First-principles data

With HSE, we obtain for Rb2BaOsO4 (I-4) a calculated Eg^dir of 1.62 eV.
Calculations on TlV2S4 (Imm2) with HSE yield a calculated Eg^dir of 1.13 eV.
With HSE, we obtain for YNp2O6 (P-3m1) a calculated Eg^dir of 0.72 eV.
With HSE, we obtain for Li2Cu2HfS4 (C2/m) a calculated Eg^dir of 1.21 eV, a calculated band-gap energy (incl. SOC) of 1.22 eV and a calculated direct band gap with SOC of 1.22 eV.
With r2SCAN+rVV10, we obtain for C6H9N5O4 (P-1) a calculated Eg^dir of 3.67 eV.
Calculations on (Br5)(AsF6) (C2/c) with HSE yield a calculated Eg^dir of 2.72 eV and a calculated band-gap energy (incl. SOC) of 2.67 eV.
Calculations on CsLiNbF6 (P312) with HSE yield a calculated Eg^dir of 2.44 eV.
With HSE, we obtain for Tl2BaRuF8 (P2/m) a calculated Eg^dir of 2.65 eV.
Calculations on SrZrTeO6 (P-31c) with GW (G0W0 from r2SCAN) yield a calculated Eg^dir of 5.80 eV, a VBM quasiparticle weight Z of 0.77, a quasiparticle residue at the bottom of the conduction band of 0.83, a calculated band-gap energy (incl. SOC) of 5.72 eV and a calculated direct band gap with SOC of 5.79 eV.
Calculations on CsRb2PdF5 (P4/mbm) with HSE yield a calculated Eg^dir of 4.72 eV, a calculated band-gap energy (incl. SOC) of 4.60 eV and a calculated direct band gap with SOC of 4.62 eV.
Calculations on Ca6N3Br2Cl (P-3m1) with HSE yield a calculated Eg^dir of 3.54 eV and a calculated band-gap energy (incl. SOC) of 3.54 eV.
With HSE, we obtain for C16H20FNO2 (P1) a calculated Eg^dir of 5.35 eV and a calculated band-gap energy (incl. SOC) of 5.35 eV.